Calculated properties

Task: estimate the r²SCAN result for tetragonal Ti2YN3 (I4/mmm).
Answer: lattice constant a 3.191 Å, lattice constant c 13.29 Å, density ρ 5.561 g/cm^3, mean nearest-neighbour distance 2.085 Å, shortest bond length from Y to its first coordination sphere 2.256 Å and largest Y–ligand distance in the first coordination shell 2.348 Å

Task: estimate the PET-OMat-S (machine-learned potential) result for triclinic Sr4AsP11 (P1).
Answer: average volume per atom 24 Å^3/atom